First-principles data

compound, symmetry, system, functional, change in net magnetic moment per vacancy [μB]
Na2PdO2, "Immm, No. 71", neutral vacancy on the oxygen sublattice (V_O), r2SCAN meta-GGA, 0.00